DFT results

formula, space group, case, theory, vacuum work function [eV], measured
FeNi3, P63/mmc, (30-31) surface, r2SCAN meta-GGA, 4.7, -
rhombohedral Al1 Ga1 Pt1(112̄0), "R3̄m, rhombohedral", -, r2SCAN meta-GGA, 4.6, -
VN, P63/mmc, (10-10) surface, r2SCAN meta-GGA, 4.2, VN (Fm-3m): work function 3.56 eV
orthorhombic O1 Zr3(110), "Imma, orthorhombic", -, r2SCAN meta-GGA, 3.6, -
AlTiMo3N6, P6322, (10-12) surface, DFT (PBEsol), 4.1, -
cubic As3 Ti4(110), "I4̄3d, cubic", -, r2SCAN meta-GGA, 3.3, -
cubic Al2 Ir1(111), "Fm3̄m, cubic", -, r2SCAN meta-GGA, 4.3, -
monoclinic Ge1 Sn1(001), "C2/m, monoclinic", -, r2SCAN meta-GGA, 4.2, -
orthorhombic Co1 Mg1 Ni1(121), "Imma, orthorhombic", -, r2SCAN meta-GGA, 4.1, -
rhombohedral C2 Ta3(011̄8), "R3̄m, rhombohedral", -, r2SCAN meta-GGA, 3.6, -
orthorhombic Co1 Pd1(130), "Cmcm, orthorhombic", -, r2SCAN meta-GGA, 4.7, -
Y2ZrBi2Se, P63/mmc, (10-14) surface, r2SCAN meta-GGA, 3.5, -